Calculated properties

compound	case	method	remark	result
clean Ru(0001)	reaction CoCp2 → C10H9Co* + H* (by C-H scission; CoCp2 = bis(cyclopentadienyl)cobalt) at a full inhibitor layer of bis(dimethylamino)dimethylsilane (bound by SiMe2(NMe2)2 → SiC6H17N2* + ½ H2; 1.9 per nm²), less one molecule per cell,, 1.57 nm² cell	r2SCAN+rVV10	-	dTS(C–H), reacting atoms 1.49 angstrom; dTS(H–Ru), reacting atoms 1.67 angstrom; dTS(C–Ru), reacting atoms 2.06 angstrom
clean W(110)	reaction Ru(tmm)(CO)3 → C7H5O3Ru* + H* (by C-H scission; Ru(tmm)(CO)3 = tricarbonyl(trimethylenemethane)ruthenium) at a full inhibitor layer of butanethiol (bound by BuSH → C4H9S* + ½ H2; 6.1 per nm²), less one molecule per cell,, 1.48 nm² cell	r2SCAN+rVV10	the reference layer relaxed to a lower form	dTS(C–H), reacting atoms 1.35 angstrom; dTS(H–W), reacting atoms 2.75 angstrom; dTS(C–W), reacting atoms 2.17 angstrom
TiC (100), bare	reaction Ru(EtCp)2 → C14H17Ru* + H* (by C-H scission; Ru(EtCp)2 = bis(ethylcyclopentadienyl)ruthenium) at a full inhibitor layer of butanethiol (bound by BuSH → C4H9S* + H*; 2.5 per nm²), 1.21 nm² cell	r2SCAN+rVV10	an unconfirmed saddle	dTS(C–H), reacting atoms 1.28 angstrom; dTS(H–Ti), reacting atoms 3.10 angstrom; reacting C-C distance at the TS 1.52 angstrom
clean Co(0001)	reaction CoCp2 → C10H9Co* + H* (by C-H scission; CoCp2 = bis(cyclopentadienyl)cobalt) at a full inhibitor layer of acetic acid (bound by AcOH → C2H3O2* + ½ H2; 6.8 per nm²), 1.47 nm² cell	r2SCAN+rVV10	an unconfirmed saddle; the inhibitors move aside, over an unknown barrier	dTS(C–H), reacting atoms 1.72 angstrom; dTS(H–Co), reacting atoms 1.49 angstrom; dTS(C–Co), reacting atoms 1.91 angstrom
bare (010) surface plane of NiSi (Pnma indexing, shortest cell edge along b)	reaction Ru(EtCp)2 → C14H17Ru* + H* (by C-H scission; Ru(EtCp)2 = bis(ethylcyclopentadienyl)ruthenium) at a full inhibitor layer of aniline (bound by aniline → C6H6N* + H*; 2.7 per nm²), less one molecule per cell,, 1.13 nm² cell	r2SCAN+rVV10	the slab has a lower form	dTS(C–H), reacting atoms 1.58 angstrom; dTS(H–Ni), reacting atoms 1.58 angstrom; dTS(C–Ni), reacting atoms 2.01 angstrom
clean Ir(111)	reaction Ru(tmm)(CO)3 → C7H5O3Ru* + H* (by C-H scission; Ru(tmm)(CO)3 = tricarbonyl(trimethylenemethane)ruthenium) at a full inhibitor layer of (dimethylamino)trimethylsilane (bound by SiMe3(NMe2) → SiC5H14N* + ½ H2; 1.9 per nm²), 1.59 nm² cell	r2SCAN+rVV10	the inhibitors move aside, over an unknown barrier	dTS(C–H), reacting atoms 1.39 angstrom; dTS(H–Ir), reacting atoms 1.65 angstrom; dTS(C–Ir), reacting atoms 2.15 angstrom
clean Mo(110)	reaction Ta(NtBu)(NMe2)3 → C10H26N4Ta* + H* (by C-H scission; Ta(NtBu)(NMe2)3 = (tert-butylimido)tris(dimethylamido)tantalum) at a full inhibitor layer of (dimethylamino)trimethylsilane (bound by SiMe3(NMe2) → SiC5H14N* + ½ H2; 2.0 per nm²), 1.54 nm² cell	r2SCAN+rVV10	-	dTS(C–H), reacting atoms 1.78 angstrom; dTS(H–Mo), reacting atoms 1.92 angstrom; dTS(C–Mo), reacting atoms 2.69 angstrom
TiN (100), bare	reaction AlHMe2 → C2H6Al* + H* (by C-H scission, on the surface's metal atoms; AlHMe2 = hydridodimethylaluminium) at a full inhibitor layer of butanethiol (bound by BuSH → C4H9S* + ½ H2; 5.6 per nm²), 1.78 nm² cell	r2SCAN+rVV10	an unconfirmed saddle; other bonds change too; the inhibitors move aside, over an unknown barrier; the reference layer relaxed to a lower form	dTS(C–H), reacting atoms 1.55 angstrom; dTS(H–Ti), reacting atoms 1.92 angstrom; dTS(C–Ti), reacting atoms 2.20 angstrom